Simulation summary

Ag4NiF6 (#128)
functional: r²SCAN+U
E_VBM − E_VBM(opposite spin): 0.02 eV
onset of opposite-spin states above the bottom of the conduction band: 0.02 eV

MgSnF4 (#5)
functional: r²SCAN+rVV10
in-plane electron mass: 0.87 mₑ
electron DOS effective mass: 5.2 mₑ
N_c at 300 K: 3e+20 cm^-3
E_CB2 − E_CB1: 0.52 eV
hole effective mass: 1.6 mₑ
hole eff. mass (in-plane): 1.1 mₑ

NaZnCrCl6 (P-31c)
functional: r²SCAN+U
basal-plane hole effective mass: 6.6 mₑ
hole effective mass along the c axis: 4.3 mₑ

Sr3Mg2In4 (C2/m)
functional: r2SCAN
elastic tensor component C46: -4.8 GPa

Gd5Mo2O12 (#1)
functional: r²SCAN+U
n(Gd 5d) per atom summed over filled states: 1.2
barycentre of the filled part of the Gd 5d band referenced to the valence band edge E_v: -3.65 eV
n(Gd 4f) per atom summed over filled states: 7.1
barycentre of the filled part of the Gd 4f band referenced to the valence band edge E_v: -3.42 eV
n(Mo 4d) per atom summed over filled states: 3.7
barycentre of the filled part of the Mo 4d band referenced to the valence band edge E_v: -4.52 eV

K2Y2HfTe6 (#12)
functional: r²SCAN+rVV10
formation energy relative to the convex hull: 31 meV/atom
atomization energy per atom: 4.38 eV/atom
theoretical density: 5.02 g cm⁻³
formation enthalpy with spin-orbit coupling: -1.440 eV/atom

Ni2FeS4 (#74)
functional: r2SCAN
formation energy from the elements: -0.49 eV/atom

YCo2GeSi (#107)
functional: r2SCAN
ρλ product along the least favorable axis: 19.4 ×10⁻¹⁶ Ω m²